compound & space group & system & theory & length of lattice vector a [Å] & lattice parameter b [Å] & lattice parameter c [Å] & ρ [g/cc] & mean nearest-neighbor separation [Å] & minimum distance from La to its nearest neighbors [Å] \\
\hline
LaY2RhPd2Al3 & Amm2 & +3% uniaxial strain along [001] & r2SCAN & 3.935 & 12.54 & 7.465 & 6.433 & 2.750 & 2.963 \\